Simulation summary

formula	space group	theory	r2SCAN gap without the coupling [eV]	experiment
C18H14FNO3S	P-1	DFT (r2SCAN)	3.43	-
C$_{28}$H$_{40}$N$_{2}$	#2	DFT (r2SCAN)	2.53	-
InRb$_{2}$Cs$_{3}$Br$_{6}$	#12	DFT (r2SCAN)	3.45	-
InCd$_{2}$Rb$_{2}$Cl$_{7}$	#139	DFT (r2SCAN)	3.00	-
ZnHCl	#14	DFT (r2SCAN)	4.22	-
HfRb$_{2}$S$_{4}$	#61	DFT (r2SCAN)	2.45	-
InMgLaGe$_{2}$	#156	DFT (r2SCAN)	0.07	-
pyrite-type zinc diselenide	#205	DFT (r2SCAN)	1.14	-
AgBaP	#198	DFT (r2SCAN)	1.12	-
C10H8N4O2	P21/c	DFT (r2SCAN)	1.61	-
KB$_{5}$O$_{7}$(OH)$_{2}$·H$_{2}$O	#14	DFT (r2SCAN)	6.95	-
C$_{8}$H$_{16}$N$_{2}$NiS$_{2}$	#15	DFT (r2SCAN)	1.92	-
C$_{4}$H$_{12}$AlF$_{5}$N$_{10}$	#43	DFT (r2SCAN)	4.74	-
In$_{2}$LaLiCl$_{6}$	#12	DFT (r2SCAN)	3.25	-
C10H18I2O4Sn	C2/c	DFT (r2SCAN)	4.05	-
C$_{11}$H$_{19}$N$_{3}$O$_{3}$	#1	DFT (r2SCAN)	5.03	-
CdK$_{4}$F$_{6}$	#167	DFT (r2SCAN)	5.53	-
BiYbO$_{2}$I	#11	DFT (r2SCAN)	0.14	-
Cs$_{4}$OI$_{2}$	#139	DFT (r2SCAN)	1.35	-
Ra2YO3Cl	P4/nmm	DFT (r2SCAN)	4.02	-
Cd$_{2}$SO$_{6}$H$_{2}$	#14	DFT (r2SCAN)	3.49	-
indium telluride chloride (InTeCl)	#14	DFT (r2SCAN)	2.15	-
C$_{4}$H$_{12}$N$_{2}$O$_{10}$Se$_{2}$V$_{2}$	#14	DFT (r2SCAN)	3.11	-
SiSe$_{2}$O$_{6}$	#14	DFT (r2SCAN)	5.09	-
MgSr$_{2}$SbAs	#36	DFT (r2SCAN)	1.24	-
TiCsPS$_{5}$	#2	DFT (r2SCAN)	1.39	-
HfNaKBr$_{6}$	#163	DFT (r2SCAN)	3.85	-
C$_{19}$H$_{17}$NO$_{3}$	#2	DFT (r2SCAN)	2.20	-
SrBaSi	#62	DFT (r2SCAN)	0.71	-
LiNbO3	P21/c	DFT (r2SCAN)	3.84	LiNbO3 (phase not stated): band gap 4.19 eV (6 K, indirect, optical absorption)
C$_{12}$H$_{11}$ClO$_{4}$S	#2	DFT (r2SCAN)	3.42	-
Sn$_{5}$P$_{6}$O$_{24}$	#148	DFT (r2SCAN)	4.40	-